r2SCAN run on Ta₅GeSi₂ [I4/mcm, #140] finished: net magnetic moment μ = 0.0 μB per atom
r2SCAN+rVV10 run on MoIn31Sn16S16 [P2] (remark: the magnetic order is undecided) finished: net magnetic moment μ = 0.0 μB per atom
r2SCAN+rVV10 run on HfTeO5 [C2/c] finished: net magnetic moment μ = 0.0 μB per atom
r2SCAN run on beta-MgAgSb [P4/nmm] finished: net magnetic moment μ = 0.0 μB per atom
r2SCAN run on Sn₄Rb₃ [I4̄3m, #217] finished: net magnetic moment μ = 0.1 μB per atom
r2SCAN run on Ir₃NiLa₄ [Pmm2, #25] finished: net magnetic moment μ = 0.0 μB per atom
r2SCAN+rVV10 run on Y2CuSb4 [C2/m] finished: net magnetic moment μ = 0.0 μB per atom
r2SCAN+rVV10 run on In₂MgN₂ [R3̄m, #166] finished: net magnetic moment μ = 0.0 μB per atom
r2SCAN run on Ti5S8 [C2/m] (remark: the magnetic order is undecided) finished: net magnetic moment μ = 0.0 μB per atom
HSE06 run on gamma-copper(I) bromide finished: net magnetic moment μ = 0.0 μB per atom
r2SCAN+rVV10 run on CdBi₈Ge₇Se₂₀ [P3m1, #156] finished: net magnetic moment μ = 0.0 μB per atom
HSE06 run on In27As26N [P1] finished: net magnetic moment μ = 0.0 μB per atom
r2SCAN+rVV10 run on Rb₂OHBr [P2₁/m, #11] finished: net magnetic moment μ = 0.0 μB per atom
r2SCAN run on Ta₂ZrB₆ [P6/mmm, #191] finished: net magnetic moment μ = 0.0 μB per atom
r2SCAN run on Ag₉Cu [P4/mmm, #123] finished: net magnetic moment μ = 0.0 μB per atom
r2SCAN run on AuPtTi₆ [Pm3̄, #200] finished: net magnetic moment μ = 0.0 μB per atom
r2SCAN+rVV10 run on Bi₂Ca₂Se₅ [P3̄m1, #164] finished: net magnetic moment μ = 0.0 μB per atom
HSE06 run on TiCdLi₂O₄ [I4̄2m, #121] finished: net magnetic moment μ = 0.0 μB per atom
B3LYP run on Ag16InAl8B7S32 [I-4] finished: net magnetic moment μ = 0.0 μB per atom
r2SCAN run on In₅LiS₈ [F4̄3m, #216] finished: net magnetic moment μ = 0.0 μB per atom
r2SCAN+U run on Sr3Ga2O6 [I4/mmm] finished: net magnetic moment μ = 0.0 μB per atom
HSE06 run on ZnSrSiS₄ [Ama2, #40] finished: net magnetic moment μ = 0.0 μB per atom
r2SCAN run on Al₅Cu₂La [Immm, #71] finished: net magnetic moment μ = 0.0 μB per atom
r2SCAN+rVV10 run on Sr2Ca2Bi2O [I4/mmm] finished: net magnetic moment μ = 0.0 μB per atom
r2SCAN run on Ti7Rh [Im-3m] finished: net magnetic moment μ = 0.0 μB per atom
r2SCAN+rVV10 run on Ag₂GeTeSe₂ [Imm2, #44] finished: net magnetic moment μ = 0.0 μB per atom
r2SCAN+rVV10 run on ZrNiBi [F-43m] finished: net magnetic moment μ = 0.0 μB per atom
r2SCAN run on GaSc₃C [Pm3̄m, #221] finished: net magnetic moment μ = 0.0 μB per atom
r2SCAN run on HgTi [P4/mmm, #123] finished: net magnetic moment μ = 0.0 μB per atom
r2SCAN+rVV10 run on Ca6Mg2O [Fm-3m] finished: net magnetic moment μ = 0.0 μB per atom
r2SCAN run on CoZr₃Si₃ [C2/m, #12] finished: net magnetic moment μ = 0.0 μB per atom
r2SCAN run on CuBaTeF [P4/nmm, #129] finished: net magnetic moment μ = 0.0 μB per atom